DFT results

monolayer of In2Se3 based on the α-In2Se3 structure, under -4% biaxial strain, homogeneous polarization switching with fixed lattice constants; r2SCAN (remark: not checked against measurements; rough); barrier out of a deeper well on the path: 64 meV per 5-atom cell